Computed values

At the DFT-r2SCAN level, Ce5Sm2O13 in R3m shows an ε_inf of 6.00, a lowest zone-center optical phonon frequency of 35 cm-1, a maximum zone-center phonon frequency with LO-TO splitting of 616 cm-1 and a mean polar phonon frequency of 209 cm-1. At the DFT-PBEsol level, TlAgHfTe3 in P21/m, #11 shows an ε_inf of 16.80, a lowest zone-center optical phonon frequency of 27 cm-1, a maximum zone-center phonon frequency with LO-TO splitting of 180 cm-1, an average Born effective charge of Tl of 2.63 e and a largest principal refractive index of 4.63. At the DFT-r2SCAN level, LiBeSi2P in P3m1, #156 shows an ε_inf of 11.67, a lowest zone-center optical phonon frequency of 159 cm-1, a maximum zone-center phonon frequency with LO-TO splitting of 583 cm-1 and a 1/ε∞ − 1/ε_0 of 0.0137. At the DFT-r2SCAN level, InHfF7 in Cmcm, #63 shows an ε_inf of 2.11, a lowest zone-center optical phonon frequency of -29 cm-1 and a maximum zone-center phonon frequency with LO-TO splitting of 631 cm-1.